| Compound | Symmetry | Method | Formation energy per atom [eV per atom] |
|---|---|---|---|
| ScHgGe | F-43m | PBE | -0.11 |
| InGa2Al3N6 | Cm | PET-MAD-S 1.6 (machine-learned potential) | -1.03 |